Calculated properties

At the MACE-MPA-0 (machine-learned potential) level, cubic TiNi$_2$Al (Fm-3m) shows a bulk modulus of 156 GPa.

At the EAM (force field) level, Co2AlNi (Pmmm) shows a bulk modulus of 108 GPa.

According to DFT-PBEsol, hexagonal ordered Si$_{0.5}$Ge$_{0.5}$ (P6$_3$mc) (using the SiSn cell parameters) has a bulk modulus of 21 GPa.

According to DFT-PBE, rhombohedral YSc$_2$AlN$_4$ (R3m) has a bulk modulus of 192 GPa.

According to SevenNet-l3i5 (machine-learned potential), monoclinic Al$_3$Nb$_3$N$_8$ (Pm) has a bulk modulus of 117 GPa.

At the SevenNet-l3i5 (machine-learned potential) level, Pb2AlNbO6 (P4/mmm) shows a bulk modulus of 165 GPa.

According to SevenNet-0 (machine-learned potential), trigonal Ru$_2$RhPt (P3m1) has a bulk modulus of 262 GPa.

At the MACE-MPA-0 (machine-learned potential) level, inverse spinel MgGa$_2$O$_4$ (Imma) shows a bulk modulus of 167 GPa. When MgGa2O4 (spinel, Fd-3m) is measured, the bulk modulus is 192 GPa (single crystal, 298 K, derived from measured elastic stiffnesses).